{"formula": "Mo2N", "sg": "P63/mmc", "case": "(10-11) surface", "xc": "r2SCAN", "work function [eV]": 4.45, "measured": "Mo2N (phase not stated): work function = 5.33 eV"}
{"formula": "Cu2HgGeTeSe3", "sg": "#8", "xc": "r²SCAN+rVV10", "K_0 [GPa]": 63}
{"formula": "LiTiW3Si8N16", "sg": "#194", "xc": "r2SCAN", "K_0 [GPa]": 116}
{"formula": "YMg5Ge", "sg": "#139", "xc": "r2SCAN", "enthalpy of formation [eV per atom]": -0.27}